Calculations on the cleavage of the In–O bond by aqueous H₂PO₄⁻ in the In(OH)₂(H₂O)-OIn(OH)₂(H₂O) cluster model of In₂O₃ (3 additional explicit H₂O, etchant at 1 mol L⁻¹, path starting with binding of the new group at the metal center) with LC-ωPBE-D3(BJ)/SMD//B3LYP-D4 (remark: this method missed its lab check; includes the metal's uptake of water; the metal may hold too few waters; forms with a further bridge, which can be much lower, were left out) yield a ΔG(separated reactants → product complex) at 25 °C of -53.6 kJ mol⁻¹.
Calculations on the gas-phase reaction Rh(MeCp)(chd) → Rh(cyclo[CH2CHCHCHCHCH])(MeCp) + H (chd: 1,3-cyclohexadiene) with a collision-limit estimate on PBE0-D3(BJ) with Lindemann falloff (remark: not checked against measurements) yield a log10 of an upper bound on the rate constant in s⁻¹ at 300 °C, in 100 Pa of N₂ of -13.1.
Calculations on an isolated neutral F–As atom pair (lowest-energy electronic solution found, interaction potential in units of the bare nucleus–nucleus Coulomb energy) with scalar-relativistic r2SCAN (remark: not checked against measurements) yield a screening function at r = 0.15 Å of 0.348, a screening function at r = 0.2 Å of 0.267, a screening function at r = 0.25 Å of 0.214, a screening function at r = 0.3 Å of 0.170, a screening function at r = 0.35 Å of 0.134 and a screening function at r = 0.4 Å of 0.107.
With r2SCAN+rVV10, we obtain for polar orthorhombic ZrO₂ (space group 29) with a cation-site Ce fraction of 6.25% (polar-phase (111) in-plane lattice, ε_∥ = 0%, this phase in its lowest-energy epitaxial orientation, single quasirandom Zr₃₀Ce₂O₆₄ supercell) (remark: not checked against measurements) a total energy relative to the ferroelectric orthorhombic (Pca2_1) film of 0.0 meV per formula unit.